DFT results

Within DFT-r2SCAN, a Ga atom (bonded to 4 O; 3.05 Å from the defect) at an O vacancy (charge +2; the missing O was bonded to 1 In, 1 Ga and 1 Zn; nearest metals Ga at 2.0 Å, Zn at 2.3 Å, In at 2.8 Å, Ga at 3.1 Å and Zn at 3.1 Å) in amorphous In-Ga-Zn-O (In:Ga:Zn = 1:4:1) (remark: not checked against measurements; a learned potential made the glass; includes a lasting rearrangement of the glass; without the cell's charged background, about 0.2 eV higher per unit of positive charge; with the core hole its sign may differ) is found to have an initial-state Ga 1s binding-energy shift (relative to its element's mean in the defect-free film) of 0.12 eV and an initial-state Ga 1s binding-energy shift (relative to the same atom without the defect) of 0.21 eV.
Within DFT-r2SCAN, a Ga atom (bonded to 4 O; 1.89 Å from the defect) at an O vacancy (charge +2; the missing O was bonded to 3 Ga; nearest metals Ga at 1.9 Å, Ga at 1.9 Å, Ga at 2.1 Å, Ga at 3.2 Å and Zn at 3.5 Å) in amorphous GaZnO_x (Ga/Zn = 2/1) (remark: not checked against measurements; a learned potential made the glass; includes a lasting rearrangement of the glass; without the cell's charged background, about 0.2 eV higher per unit of positive charge; with the core hole its sign may differ) is found to have an initial-state Ga 1s binding-energy shift (relative to its element's mean in the defect-free film) of 0.40 eV and an initial-state Ga 1s binding-energy shift (relative to the same atom without the defect) of 0.13 eV.